Calculated properties

According to PBEsol on HSE06 geometries, Ga$_{\mathrm{Hf}}$–Ta$_{\mathrm{Hf}}$ in HfZrO$_{4}$ (space group Pc, #7) (polar orthorhombic phase, Hf and Zr in alternate (001) planes, charge -1, spin 1/2, about C1 symmetry, nucleus: Ta with 7 O at 1.98 to 2.33 Å, part of the defect and with the most spin) (remark: transition-metal guests' couplings missed their lab check; much of the isotropic part may be the PAW potential's error; the PAW potential made test molecules' isotropic parts too large; the orbital term is left out, and may be large; the isotropic part lacks core polarization) has an isotropic hyperfine coupling constant of ¹⁸¹Ta of -240 MHz. At the PBEsol on HSE06 geometries level, Ta on Zr's site next to Y on Zr's site in monoclinic ZrO2 (space group P21/c) (charge +1, spin 1/2, about C1 symmetry, nucleus: Ta with 7 O at 1.91 to 2.23 Å, part of the defect, 3.71 Å from the atom with the most spin) (remark: transition-metal guests' couplings missed their lab check; the PAW potential made test molecules' isotropic parts too large; the isotropic part lacks core polarization) shows an isotropic hyperfine coupling constant of ¹⁸¹Ta of -5.90 MHz.